DFT results

[GGA-PBEsol] AgLi2NaO4Zr (#8): static dielectric constant = 15
[GGA-PBEsol] Au2CdSiSe2Te2 (C2) (remark: doubtful): static dielectric constant = 19
[GGA-PBEsol] CaMg2Al2Se6 (P1): static dielectric constant = 9
[GGA-PBEsol] Ba2O5Sc2 (#123): static dielectric constant = 31
[GGA-PBEsol] Be3CdS2Se2 (R3m), on the lattice of Be3ZnS2Se2: static dielectric constant = 9
[GGA-PBEsol] AgCl2Na (#115): static dielectric constant = 5
[GGA-PBEsol] CsH6IrPb (#156): static dielectric constant = 19
[r²SCAN] AgAl2CuTe4 (#82), ε_biax = +2% in the (100) plane: static dielectric constant = 10
[r²SCAN] MgCu2SiS4 (Pmn21), -3.6% biaxial strain in the (010) plane, other dimensions held: static dielectric constant = 8
[r²SCAN] ordered Cd0.25Zn0.75S0.25Se0.75 (#156), with the lattice vectors of MgZn3SSe3: static dielectric constant = 9
[GGA-PBEsol] Zn4STe3 (I-42m) (remark: doubtful): static dielectric constant = 11
[GGA-PBEsol] ordered Mg0.4Cd0.6S0.4Te0.6 (#44) (remark: doubtful): static dielectric constant = 10
[r²SCAN] K4Na3LiS2Se2 (Fmm2): static dielectric constant = 9
[GGA-PBEsol] O4SbTa (#36): static dielectric constant = 36
[GGA-PBEsol] Ga3Hf2Ir3Mg3Ti (#44), ε_biax = +3.6% in the (001) plane (remark: doubtful): static dielectric constant = 39
[r²SCAN] Li4Sr3SnSiN6 (Cm): static dielectric constant = 21
[GGA-PBEsol] Al2BGaP4 (#160), +2.4% biaxial strain in (0001), no Poisson relaxation (remark: doubtful): static dielectric constant = 12
[GGA-PBEsol] YCuO2 (C2/m): static dielectric constant = 11
[r²SCAN+D3(BJ)-ATM] AsMgNaO4 (#82), under 20 GPa: static dielectric constant = 5
[GGA-PBEsol] AgBS2 (I-42d): static dielectric constant = 10
[GGA-PBEsol] ordered Ag2AuTa0.5Nb0.5Se2S2 (#25): static dielectric constant = 7
[GGA-PBEsol] GeNbRh (#216), uniaxial [110] strain of +1% (remark: doubtful): static dielectric constant = 31
[r²SCAN+D4] Cs2AgAs (Cmcm), +3% biaxial strain in the (001) plane: static dielectric constant = 12
[r²SCAN] AgGa2NaS4 (#121): static dielectric constant = 8